Crystal	Space group	Functional	States at the Fermi level [per eV per atom]
Mn$_2$TaTi$_3$	P4/mmm, #123	DFT-r2SCAN	0.90
AgPtPd$_6$	Fm-3m, #225	DFT-r2SCAN	1.37
SnAgLa$_4$O	Cmcm, #63	DFT-r2SCAN	0.49
tetragonal cerium dicarbide	-	DFT-r2SCAN	0.66
Pt$_4$RhRu$_4$	I4/mmm, #139	DFT-r2SCAN	0.92
Zn$_8$Y	I4/mmm, #139	DFT-r2SCAN	0.29
WPt2Au	P4/mmm	DFT-r2SCAN	0.48
BiAg$_4$Sb	F-43m, #216	DFT-r2SCAN	0.31